Simulation summary

Compound; System; Theory; Remark; Result
gaseous GeFCl3⁻; doublet, anion of: trichlorofluorogermane; ωB97X-D3(BJ); -; "minimum Hirshfeld atomic spin population ρs(Cl) 0.09; maximum Hirshfeld spin population ρs(Cl) 0.23"
single F-for-O substitution in a low-density model of amorphous InGaZnO4 at 5.53 g/cm³; at an O site originally bonded to In at 2.13 Å, In at 2.16 Å, In at 2.22 Å, In at 2.34 Å, Fermi level at the conduction band minimum, against ½F2 and ½O2; HSE06 (relaxed in HSE06); "a learned potential made the glass; not checked against measurements; one site in one model; the ion has left its site, so it's more like an interstitial near a neutral vacancy; includes a lasting rearrangement of the glass"; formation energy of the defect in the -1 charge state -0.52 eV
gas-phase reaction Si(CH3)3(N(CH3)2) + Si(NH2)4 → Si(CH3)3(NHSi(NH2)3) + HN(CH3)2; "second reactant: a molecular model of an amino group; surface modeled: silicon nitride"; transition-state theory with Eckart tunneling on PBE0-D3(BJ)//ωB97X-D3(BJ); not checked against measurements; "log10 k at 100 °C (high-pressure limit, k in cm³ molecule⁻¹ s⁻¹) -33.1; log10 k at 200 °C (high-pressure limit, k in cm³ molecule⁻¹ s⁻¹) -29.5; log10 k at 300 °C (high-pressure limit, k in cm³ molecule⁻¹ s⁻¹) -27.2; log10 k at 400 °C (high-pressure limit, k in cm³ molecule⁻¹ s⁻¹) -25.5"
amorphous ternary oxide containing gallium and zinc in a mole ratio of 2 to 1; "O atom (bonded to 3 Ga; 2.85 Å from the defect) at an O vacancy holding two H (charge 0; as two H on metals; the missing O was bonded to 3 Ga; nearest metals Ga at 1.9 Å, Ga at 2.0 Å, Ga at 2.4 Å, Ga at 3.3 Å and Ga at 3.4 Å)"; r2SCAN meta-GGA; "not checked against measurements; a learned potential made the glass; with the core hole its sign may differ"; "initial-state chemical shift of the O 1s binding energy from its mean in the defect-free film 0.60 eV; O 1s binding energy shift in the initial-state approximation, relative to the same atom without the defect -0.02 eV"
gaseous SnH2Me2; name: dihydridodimethyltin; ωB97X-D3(BJ); -; zero-point vibrational energy (ZPVE) 2.349 eV
substitutional Co impurity at a lattice site 3.8 Å beneath the (100) surface of Ir; -; rev-vdW-DF2; the real surface reconstructs, unlike this one; "height of the cobalt atom over the uppermost atoms of the pristine surface -3.79 angstrom; distance of Co from the ideal lattice position 0.02 angstrom; shortest Co–Ir distance 2.70 angstrom; Bader net atomic charge Q(Co) 0.39 e; change in the slab's magnetic moment 1.1 μB; maximum host-atom displacement 0.04 angstrom"
hydroxylated monoclinic ZrO2(-111), with 4.5 bridging OH per nm²; "reaction O-[C4H12NSi]* + Ru(EtCp)2 → O-Ru(EtCp)* + [C4H12NSi]EtCp* (Ru(EtCp)2 = bis(ethylcyclopentadienyl)ruthenium) at a full inhibitor layer of bis(dimethylamino)dimethylsilane (bound by SiMe2(NMe2)2 + H* → SiC4H12N* + C2H7N; 2.3 per nm²), less one molecule per cell,, 1.33 nm² cell"; HSE06-D3(BJ)//r2SCAN+rVV10; "not checked against measurements; from a constrained structure, not a true saddle"; "ΔE‡ relative to the separated reactants 5.93 eV; Ea from the adsorbed state 7.28 eV"
am-SiO2 with a surface concentration of 4.1 Si-CH3 moieties per nm²; "surface C atom (bonded to 3 H, and to F of the adsorbate; 2.6 Å below the adsorbate-free surface's top heavy atom) beside reacted F2 (split into F (on Si) and CH3F (with CH3 from the slab, with no bond to the surface)), coverage 0.69 per nm²"; r2SCAN+rVV10; "one small patch, and a learned potential made the glass; other products may be lower"; "d(C–H) 1.09 angstrom; bond length between surface C and adsorbate F 1.39 angstrom"